Calculated properties

TaFeRh2 [P4/mmm] / MACE-MPA-0 (machine-learned potential) / lowest zone-center optical phonon frequency (negative if imaginary): 105.6 cm⁻¹
GaAl3N2P2 [P3m1], +3% biaxial strain in the (0001) plane / vdW-DF2 / lowest zone-center optical phonon frequency (negative if imaginary): 91.91 cm⁻¹